[an optimally tuned hybrid (PBE-based)] orthorhombic GaAlGeSiAs2 [Pmn21, #31]: tuned SR EXX fraction = 25.6 %, spread Ω of the Wannier function used in the optimal tuning = 3.87 Å²